α-cristobalite SiO2(101) surface with 4.9 single silanol groups/nm², reaction O-Al(OMe)2* + H2O → O-Al(OH)(OMe)* + MeOH (co-reactant's ligand exchange; following O-H* + Al(OMe)3 → O-Al(OMe)2* + MeOH; the grafted Al is bonded to one O and one OH of the surface), in-plane supercell area of 1.63 nm² by r2SCAN+rVV10 -> lower bound on the imaginary frequency of the transition state 666 cm-1
bare monoclinic HfO2(-111), reaction InMe3 → InMe2* + Me* (dissociative adsorption), 1.31 nm² cell by r2SCAN+rVV10 (remark: the saddle may be that of another motion; so low a frequency is only rough) -> lower bound on the imaginary frequency of the transition state 56 cm-1
hydroxylated wurtzite ZnO(10-10), with 3.0 terminal OH, 3.0 bridging OH and 3.0 H2O per nm², etch step *Zn + *OH + HF(g) → *Zn-F + H2O(g) (HF turning OH into H2O), simulation cell of 1.34 nm² by r2SCAN+rVV10 (remark: so low a frequency is only rough) -> lower bound on the imaginary frequency of the transition state 101 cm-1
fluorinated β-Ga2O3(010), with 2.9 terminal F and 8.7 bridging F per nm², etch step *GaF3 + *O + HF(g) + H2O(g) → *GaF3-F + *O-H + H2O(g) (HF splitting its H-F bond over GaF3 and O, with H2O as the proton's relay), 1.37 nm² cell by r2SCAN+rVV10 (remark: the saddle covers only a later part of the step; the surface is metastable, as it has a lower form; so low a frequency is only rough) -> lower bound on the imaginary frequency of the transition state 196 cm-1
bare Ge(111), with adatoms and rest atoms (2×2), etch step CF3I(g) → CF3 (on 1 Ge) + I (on 1 Ge) (CF3I breaking its C-I bond), 1.66 nm² cell by r2SCAN+rVV10 (remark: so low a frequency is only rough) -> lower bound on the imaginary frequency of the transition state 153 cm-1